Simulation summary

When Al6Fe5 (#71) is calculated with PET-OMat-S (machine-learned potential) (remark: without LO-TO splitting), the highest Γ-point phonon frequency is 413 cm⁻¹.
We ran PET-OMAD-S (machine-learned potential) on BiNaSr (#189) (remark: without LO-TO splitting) and found that its highest Γ-point phonon frequency is 192 cm⁻¹.
When Co2Cu5 (#166) is calculated with MACE-MPA-0 (machine-learned potential) (remark: without LO-TO splitting), the highest Γ-point phonon frequency is 237 cm⁻¹.
We ran MACE-MPA-0 (machine-learned potential) on Y2IrNi (Amm2) (remark: without LO-TO splitting) and found that its highest Γ-point phonon frequency is 171 cm⁻¹.